With HISS, we obtain for Li3TaNb2Co3Al3 (space group Cc) (remark: doubtful: it includes the strain energy of another functional's geometry) a total energy with respect to the Imm2 configuration with 100% unlike-atom pairs of 167.0 meV atom⁻¹.